First-principles data

GaInS6Sc2 in Cm by GGA-PBE -> formation energy -1.20 eV/atom